Simulation summary

With r2SCAN+SOC, we obtain for a Se_Te center in Sc₃As₂Te [#194] (substituted fraction x = 1/8) a density of states within about 0.4 eV of the Fermi level of 0.299 states/eV per atom.